At the a calculation of effective masses (r²SCAN on HSE06's structure, without spin-orbit coupling) level, SrHfN2 (space group P4/nmm) shows a ⟨m_h*⟩ (r²SCAN) of 0.70 mₑ, a conduction-band density of states effective mass of 1.06 mₑ, a minimum directional electron effective mass of 0.24 mₑ, a splitting between the lowest and next conduction bands at the conduction band minimum of 0.65 eV, a hole density-of-states effective mass of 2.29 mₑ and a lowest hole effective mass in any crystal direction of 0.48 mₑ.
According to a calculation of effective masses (r²SCAN on HSE06's structure, without spin-orbit coupling), Ba2InTaO6 (space group Fm-3m) has a ⟨m_h*⟩ (r²SCAN) of 2.13 mₑ, a conduction-band density of states effective mass of 8.52 mₑ, a minimum directional electron effective mass of 2.60 mₑ, a maximum directional electron effective mass of 2.60 mₑ, a splitting between the lowest and next conduction bands at the conduction band minimum of 0.20 eV and a hole density-of-states effective mass of 7.09 mₑ.
According to a calculation of effective masses (r²SCAN on HSE06's structure, without spin-orbit coupling), Pb2InSbO6 (space group R3) has a ⟨m_h*⟩ (r²SCAN) of 2.28 mₑ, a conduction-band density of states effective mass of 0.55 mₑ, a minimum directional electron effective mass of 0.44 mₑ, a maximum directional electron effective mass of 0.61 mₑ, a splitting between the lowest and next conduction bands at the conduction band minimum of 4.26 eV and a hole density-of-states effective mass of 6.93 mₑ.
According to a calculation of effective masses (r²SCAN on HSE06's structure, without spin-orbit coupling), RbTlH2S2 (space group Pm) has a ⟨m_h*⟩ (r²SCAN) of 0.52 mₑ, a conduction-band density of states effective mass of 0.62 mₑ, a minimum directional electron effective mass of 0.32 mₑ, a maximum directional electron effective mass of 1.85 mₑ, a splitting between the lowest and next conduction bands at the conduction band minimum of 1.11 eV and a hole density-of-states effective mass of 0.52 mₑ.